alpha-quartz silica, O-site vacancy paired with an As dopant on a Si site, charge 0, spin 1/2, about C1 symmetry, nucleus: O with 1 Si at 1.62 Å and 1 As at 1.77 Å, 3.42 Å from the atom with the most spin | r2SCAN on HSE06 geometries (remark: in a test radical the isotropic part was over 25% off the all-electron value) | isotropic ¹⁷O hyperfine coupling a: 11.6 MHz | axial ¹⁷O hyperfine coupling b (A∥ = a + 2b): -2.37 MHz
monoclinic hafnium oxide (P2$_{1}$/c, no. 14), Fe dopant on a Hf site, charge 0, spin 2, about C1 symmetry, nucleus: O with 1 Fe at 1.89 Å and 2 Hf at 2.08 to 2.09 Å, 1.89 Å from the atom with the most spin | HSE (remark: the ground state is unsure) | isotropic ¹⁷O hyperfine coupling a: -4.53 MHz | axial ¹⁷O hyperfine coupling b (A∥ = a + 2b): 4.84 MHz | quadrupole coupling eQVzz/h of ¹⁷O: -6.58 MHz | field-gradient asymmetry η: 0.27 | net spin on the atom (in its Voronoi cell): -0.062 electrons | net s spin on the atom (in its PAW sphere): 0.001 electrons